DFT results

La$_2$ZrO$_5$ [P2$_1$/m, #11]; r²SCAN; heat of formation -3.75 eV per atom
CaZr5C3 [P3m1]; r²SCAN; heat of formation -0.65 eV per atom
InTi$_3$N$_3$ [P4/mmm, #123]; r²SCAN; heat of formation -1.46 eV per atom
CuCoInO$_4$ [P2/m, #10]; r²SCAN+U; heat of formation -1.29 eV per atom
AgSc$_2$O$_2$(PO$_4$) [P-1, #2]; r²SCAN+rVV10; heat of formation -2.80 eV per atom
ScGe$_3$As$_5$ [P2$_1$/m, #11]; r²SCAN+rVV10; heat of formation -0.23 eV per atom
ordered Hf$_{0.5}$Zr$_{0.5}$Se [Pmma, #51]; r²SCAN+rVV10; heat of formation -1.20 eV per atom
Ir$_2$Au$_3$ [R-3m, #166]; r²SCAN; heat of formation 0.16 eV per atom
ScAlTiO$_5$ [Cc, #9]; r²SCAN; heat of formation -3.45 eV per atom
CaIn2O4 [Cmcm]; r²SCAN; heat of formation -2.25 eV per atom
Rh$_2$Al$_2$Bi [P-3m1, #164]; r²SCAN+rVV10; heat of formation -0.42 eV per atom
Al$_3$CO$_2$ [P3, #143]; r²SCAN+rVV10; heat of formation -1.83 eV per atom